* α-aluminium oxide, N_O-Y_Al associate, charge 0, spin 1/2, about C1 symmetry, nucleus: N with 3 Al at 1.88 to 1.99 Å and 1 Y at 2.31 Å, part of the defect and with the most spin: DD-PBE0 on HSE06 geometries isotropic ¹⁴N hfcc 22.7 MHz, ¹⁴N anisotropic hyperfine constant b (A∥ = a + 2b) 39.0 MHz, ¹⁴N quadrupole coupling constant e²qQ/h 6.16 MHz, spin density integrated over the atom's Voronoi cell 0.852 electrons
* amorphous In-Ga-Zn-O (In:Ga:Zn = 1:1:2), O atom (neighbours Ga at 1.77 Å (which has 4 O), Zn at 1.92 Å (3 O), Zn at 2.01 Å (3 O); 2.58 Å from the defect) at interstitial H (charge -1; as H on metal; nearest metals Zn at 1.7 Å, Zn at 1.8 Å, Zn at 2.8 Å, Zn at 3.0 Å and In at 3.0 Å): HSE06 ΔSCF on r²SCAN geometries (remark: not checked against measurements; a learned potential made the glass; usually not the lowest form at this charge; without the cell's charged background, about 0.2 eV higher per unit of positive charge) O 1s core-level shift (CLS) from the mean O binding energy in the pristine film -0.98 eV
* SiHF₃(ads) → SiHF₂(ads) + F(ads) on Ti₅Si₃(0001) with mixed Si/Ti termination: rev-vdW-DF2 (remark: not checked against measurements; the program warned about an electronic state) reaction energy at infinite separation of the adsorbed species -1.14 eV
* dissociation of adsorbed CH₂NH₂ into adsorbed CH₂ and NH₂ on the Al-terminated NiAl(100) surface: harmonic transition-state theory on r²SCAN+rVV10//rev-vdW-DF2 (remark: the same calculation in rev-vdW-DF2 missed its lab check on barriers) decadic logarithm of the forward rate coefficient in s⁻¹ at 200 °C 0.2, decadic logarithm of the forward rate coefficient in s⁻¹ at 300 °C 2.6, decadic logarithm of the forward rate coefficient in s⁻¹ at 400 °C 4.4, 300 °C reverse rate constant per site at unit coverages, log10(k/s⁻¹) -9.2
* tetragonal Al3 Os2 in I4/mmm, isolated 2.12 nm thick (001) slab, 15 atomic layers, both faces Al-terminated and cut 1.26 Å above the next Os layer, 300 K, current along [110]: PBEsol on rescaled r²SCAN geometries (remark: not checked against measurements) ballistic Landauer conductance per width 14.7 G₀/nm, ballistic Landauer conductance per cross-sectional area G/A 0.538 ×10¹⁵ S/m², ballistic conductance per unit area normalised by its bulk value 0.928, fraction of bulk conductivity at the same constant scattering time 1.04
* 4H-carborundum in P6₃mc, Cl_C-Hᵢ associate, on the hexagonal site of C, net spin 1 μB at charge +1 and 0 μB at charge 0, in a metastable form at charge +1: r²SCAN (remark: depends on the cell's size; such barriers missed their lab check, and real ones can be far lower) classical electron capture barrier at charge +1 from the configuration coordinate diagram 0.06 eV, Marcus barrier height for electron trapping at the defect with charge +1 0.01 eV, Marcus barrier for hole capture in charge state 0 2.20 eV
* clean tantalum (110) surface, ordered monolayer of the amine C4H11N (R-NH2 → RNH2*, R = butyl), 5.21 molecules per nm², 2 per cell: optB88-vdW on rev-vdW-DF2 geometries (remark: not checked against measurements; noisy by about 0.05 eV) surface work function prior to functionalisation 4.99 eV
* intermediate in the aqueous oxidation of the Si-Si bond of SiH(SiH3)F-SiH3 (a cluster model of silicon) by H2O2 with HF, 3 further explicit waters, etchant at 1 mol/L, its parts already together, multistep oxidation; at this point: adduct: ωB97M-V/SMD//B3LYP-D4 bond order (Wiberg) of the Si–Si linkage to the departing fragment 0.96, IAO charge on the central Si atom 0.73 e, IAO charge on the leaving Si 0.35 e, Si–O Wiberg index for the newly created bond 0.32
* single Au adatom at an A step (with a square microfacet) of Mg(0001): r²SCAN+rVV10 (remark: this method missed its lab check on metal adatoms; one such structure, met by chance) E_ads (free-atom reference) after it has entered or rearranged the surface -4.669 eV
* SiO₂(101) (α-cristobalite, 4.9 single silanols/nm²), band of the symmetric Ru-C stretch of CH bonded to two C and Ru (one mode per cell) at the reacting site before the step O-Ru(C5H5)* + H2O + H2O → O-Ru(OH)* + CpH + H2O (earlier: RuCp2 binds at O-H and loses Cp as CpH), 1.6 nm² cell: PBEsol (remark: not checked against measurements; less sure, as it couples to atoms that were held; rough, from few k-points) I_IR per cell (in-plane, x + y) 7.9 km/mol
* surface formed by adsorbing HF on bare rutile GeO₂(110) at an areal density of 8.4 nm⁻², removal of one surface atom as H2O(g), 1.07 nm² cell: HSE06//r²SCAN+rVV10 (remark: not checked against measurements; an upper bound; sensitive to the slab's thickness) ΔE_removal at the most favorable site found, with any ligands drawn from the surface 0.81 eV
* the reaction Si3H8* → SiH3SiH2SiH2* + H* on Si-terminated CoSi2(111) precovered with 3.6 CO per nm², 1.12 nm² cell: harmonic transition-state theory on RPBE//rev-vdW-DF2 (remark: the reactant is unbound in this method, so this means little) decadic logarithm of the forward rate coefficient in s⁻¹ at 200 °C 2.9, decadic logarithm of the forward rate coefficient in s⁻¹ at 300 °C 4.4, decadic logarithm of the forward rate coefficient in s⁻¹ at 400 °C 5.5
* one Br atom on free-standing graphene with a six-atom hole (one ring) whose 6 rim atoms each carry one H: r²SCAN+rVV10 (remark: barely checked against measurements) energy required to remove the atom from its most stable site to the free-atom state 1.35 eV, adsorption energy vs ½ Br₂ at the lowest-energy site -0.20 eV, energy of the deepest site relative to adsorption on the pristine sheet -0.61 eV
* A-type lanthanum(III) oxide, Hf_La-Hᵢ associate, charge 0, at a 4-fold site of O, Cs symmetry: HSE06 at r²SCAN's lattice average H–La bond length (2 bonds of the defect H, 70-site supercell, single k-point) 2.480 angstrom
* Sr-substituted polar orthorhombic HfO₂ with Sr on 3.12% of cation sites, having compensating vacancies on 1.56% and uncompensated vacancies on 3.12% of its O sites, stress-free, one quasi-random Hf31SrO61 cell, single domain, axis 1 the long one and 3 along the polarization as counted from fluorite: r²SCAN+rVV10 (remark: not checked against measurements) C44 91 GPa, C55 87 GPa, C66 123 GPa
* aqueous cleavage of the Si-O bond of Si-OH at a corner of the cube Si8O12, whose other corners bear H (a cluster model of SiO2) by HF2⁻, 3 further explicit waters, etchant at 1 mol/L, associative path: ωB97M-V/SMD//B3LYP-D4 (remark: this method missed its lab check) ΔG‡ component at 25 °C from the electronic energy in vacuum -83.5 kJ mol⁻¹, implicit solvation contribution to the free energy barrier at 25 °C 72.7 kJ mol⁻¹, zero-point correction to the Gibbs free energy barrier at 25 °C 7.8 kJ mol⁻¹, thermal enthalpy term ΔH‡_therm of the Gibbs energy of activation at 25 °C -3.0 kJ mol⁻¹, entropic component of the activation free energy (−TΔS, 25 °C) 63.6 kJ mol⁻¹
* hydroxylated bixbyite In2O3(111), with 3.4 bridging OH per nm², surface In atom (bonded to 5 O, and to N of the adsorbate; 1.6 Å below the adsorbate-free surface's top heavy atom) beside the adsorbed product of the step O-H* + ZrCp(NMe2)3 → O-Zr(C5H5)(NMe2)2* + HNMe2, coverage 0.56 per nm²: r²SCAN on r²SCAN+rVV10 geometries (remark: the product may have lower forms) ground-state partial charge on In from Bader analysis 1.88 e, Bader charge on core-ionised In, counting the hole's positive charge 2.28 e
* amorphous In-Ga-Zn-O (In:Ga:Zn = 3:1:2), Zn atom (bonded to 4 O; 2.89 Å from the defect) at an O vacancy with one H 2.8 Å away (charge -1; as H on metal; the missing O was bonded to 1 In, 1 Ga and 2 Zn; the metals nearest to the vacant site are Ga at 1.5 Å, In at 1.8 Å, Zn at 2.7 Å, Zn at 2.9 Å and Zn at 3.0 Å): r²SCAN (remark: such values missed their lab check; a learned potential made the glass; it may ionize in a larger cell; metals trap two of the electrons, and in HSE06 such forms are almost never as stable as charge +1; the sign means little, as η is near 1) C_Q(⁶⁷Zn) -13.1 MHz, quadrupole asymmetry parameter η 0.90
* gaseous Dy(hfac)3(C4H6N2)2 (C4H6N2 has SMILES Cn1ccnc1), from the crystal with space group C2/c, 2 formula units per primitive cell, an ordered model of a disordered crystal: rev-vdW-DF2 total dipole moment 3.23 D, harmonic frequency of the softest vibrational mode 11 cm^-1, Dy-O bond length (avg.) 2.340 angstrom, Dy-N bond length (avg.) 2.481 angstrom
* H-containing N_Si complex near the SiO₂/Si(001) interface (model no. 3), 0.8 Å into the amorphous SiO2 from interface 1: HISS (remark: one site in one model; includes a wider rearrangement of the stack; its rebonding leaves an atom further out short of a bond; not checked against measurements) E_b(H) at constant q = 0 (vs. free H atom, E_b > 0 means bound) 3.19 eV, E_b(H) at constant q = -1 (vs. free H atom, E_b > 0 means bound) 2.81 eV, BE relative to gas-phase atomic H (E_F − E_V = 0 in Si, positive = favorable binding) 2.68 eV, E_b vs. free H atom (E_F at Si midgap, positive if bound) 3.19 eV, binding energy relative to an isolated H atom with the Fermi level at the Si conduction band minimum (positive = bound) 3.03 eV
* bare W(110) surface, Al atom (in C4H10AlO; bonded to O and C, and to 2 W of the surface) of the adsorbed product of the step AlMe2(OiPr) → AlMe(OiPr)* + Me*, coverage 0.88 per nm²: RPBE ΔSCF on r²SCAN+rVV10 geometries (remark: its lab check passed, but had no case like this; its calibration, in a metal, may not carry over; the product may have lower forms) Al 2p3/2 binding energy (referenced to the Fermi level, calibrated to one measured line) 72.73 eV
* reaction HfH(cyclo[CCHCHCHCH])Cp(NH)Cl* → Hf(cyclo[CCHCHCHCH])Cp(NH)Cl* + H* on Hf/N-terminated HfN(100): optB88-vdW//rev-vdW-DF2 (remark: the same calculation in rev-vdW-DF2 missed its lab check; the saddle has no imaginary mode on a rigid slab) forward barrier E_a,fwd, referenced to the adsorbed reactant 0.96 eV
* amorphous In-Ga-Zn-O (In:Ga:Zn = 1:1:4), O atom (bonded to 1 In and 3 Zn; 3.52 Å from the defect) at an O vacancy holding two H (charge +2; as one H on metal and a hydroxyl; the missing O was bonded to 2 In and 2 Zn; nearest metals In at 1.9 Å, Zn at 2.1 Å, Zn at 2.2 Å, Ga at 3.1 Å and In at 3.2 Å): LAK on r²SCAN geometries (remark: such values missed their lab check; a learned potential made the glass) ¹⁷O quadrupole coupling constant (C_Q) 2.45 MHz
* a-In-Ga-O (cation ratio In:Ga = 2:1), O atom (bonded to 1 In and 2 Ga; 2.93 Å from the defect) at an O vacancy holding one H (charge +1; as H on metal; the missing O was bonded to 2 In and 2 Ga; nearest metals In at 1.9 Å, Ga at 2.0 Å, In at 2.1 Å, Ga at 2.9 Å and Ga at 3.6 Å): HSE06 on r²SCAN geometries (remark: such values missed their lab check; a learned potential made the glass; includes a lasting rearrangement of the glass) ¹⁷O quadrupole coupling constant (C_Q) 4.88 MHz